Computed values

At the DFT (r2SCAN) level, Gd$_5$P$_7$ (C2/m) (remark: the magnetic order is undecided) shows a largest local moment of 7.02 μB, a μ_0M_s of 0.00 T, a spin polarization ratio at the Fermi energy (absolute value) of 0.0 % and a magnetic energy difference ΔE = E$_{other}$ − E$_{FM}$ (lowest-energy other order) of -5 meV per magnetic atom.
According to DFT (r2SCAN), UScSi (P4/nmm) (remark: the magnetic order is undecided) has a largest local moment of 0.84 μB, a μ_0M_s of 0.00 T, a spin polarization ratio at the Fermi energy (absolute value) of 0.0 % and a magnetic energy difference ΔE = E$_{other}$ − E$_{FM}$ (lowest-energy other order) of -2.2 meV per magnetic atom.